Calculated properties

Q: What does DFT (r2SCAN) give for the (103) VFePt2 surface (space group P4/mmm, No. 123)?
A: The work function is 4.69 eV.